Computed values

Within hybrid DFT (HSE06), Ta on Zr's site next to Y on Zr's site in monoclinic ZrO2 in P21/c (charge -1, spin 1/2, about C1 symmetry, nucleus: Ta with 7 O at 2.01 to 2.24 Å, part of the defect and with the most spin) (remark: transition-metal guests' couplings missed their lab check; much of the isotropic part may be the PAW potential's error; the PAW potential made test molecules' isotropic parts too large; the orbital term is left out, and may be large; the isotropic part lacks core polarization; in a test radical the isotropic part was over 25% off the all-electron value) is found to have an isotropic hyperfine coupling constant of ¹⁸¹Ta of -439 MHz.
Mg on Hf's site next to Ta on Hf's site in monoclinic HfO2 in P21/c (charge -2, spin 1/2, about C1 symmetry, nucleus: Ta with 7 O at 1.98 to 2.25 Å, part of the defect and with the most spin) was studied in PBEsol on HSE06 geometries (remark: transition-metal guests' couplings missed their lab check; much of the isotropic part may be the PAW potential's error; the PAW potential made test molecules' isotropic parts too large; the orbital term is left out, and may be large; the isotropic part lacks core polarization), where its isotropic hyperfine coupling constant of ¹⁸¹Ta equals -251 MHz.
Within hybrid DFT (HSE06), Ta at a substitutional site (Ta<sub>Ge</sub>) in germanium-I (at the measured lattice, charge -1, spin 1, about Td symmetry, nucleus: Ta with 4 Ge at 2.52 Å, part of the defect and with the most spin) (remark: transition-metal guests' couplings missed their lab check; much of the isotropic part may be the PAW potential's error; the PAW potential made test molecules' isotropic parts too large; the orbital term is left out, and may be large; the isotropic part lacks core polarization; in a test radical the isotropic part was over 25% off the all-electron value) is found to have an isotropic hyperfine coupling constant of ¹⁸¹Ta of -94.3 MHz.
A Ta substitutional on Al (Ta<sub>Al</sub>) in α-alumina (charge +1, spin 1/2, about C1 symmetry, nucleus: Ta with 6 O at 1.91 to 2.09 Å, part of the defect and with the most spin) was studied in DD-PBE0 on HSE06 geometries (remark: transition-metal guests' couplings missed their lab check; much of the isotropic part may be the PAW potential's error; the PAW potential made test molecules' isotropic parts too large; the orbital term is left out, and may be large; the isotropic part lacks core polarization), where its isotropic hyperfine coupling constant of ¹⁸¹Ta equals -626 MHz.
Sr on Hf's site next to Ta on Hf's site in HfZrO4 in Pc (polar orthorhombic phase, Hf and Zr in alternate (001) planes, charge 0, spin 1/2, about C1 symmetry, nucleus: Ta with 7 O at 1.85 to 2.28 Å, part of the defect, 3.74 Å from the atom with the most spin) was studied in hybrid DFT (HSE06) (remark: transition-metal guests' couplings missed their lab check; this charge is never the stable one; the PAW potential made test molecules' isotropic parts too large; the isotropic part lacks core polarization; in a test radical the isotropic part was over 25% off the all-electron value), where its isotropic hyperfine coupling constant of ¹⁸¹Ta equals -0.33 MHz.